First-principles data

| Crystal | Symmetry | Method | Result |
|---|---|---|---|
| Fe$_{5}$Co$_{6}$Ga | Immm | r²SCAN | formation energy -0.23 eV atom⁻¹ |
| KLiO | P4/nmm | r2SCAN+rVV10 | density ρ 2.71 g/cm³; decomposition energy ΔE$_{d}$ (compound minus competing phases) 8 meV per atom; atomization energy per atom 3.40 eV atom⁻¹ |